Simulation summary

We ran PBEsol on Si: the Si(001) surface with 3 Cl added and 2 Si removed, structure 8092a5 and found that its net change in energy since the start is 0.13 eV.